According to DFT-HSE06, Nb3W2Mo3 (Immm) (+2% biaxial strain in the (001) plane) has a DOS within ~0.2 eV of E<sub>F</sub> of 0.398 states/eV per atom, an E(ε) − E(0) of 15.62 meV atom⁻¹ and a mean in-plane normal stress in the tension-positive convention of 7.512 GPa.

According to DFT-PBEsol, Ir<sub>5</sub>Ni (Cmmm, no. 65) (+1% equibiaxial strain in (001)) has a DOS within ~0.2 eV of E<sub>F</sub> of 1.256 states/eV per atom, an E(ε) − E(0) of 4.307 meV atom⁻¹ and a mean in-plane normal stress in the tension-positive convention of 5.224 GPa.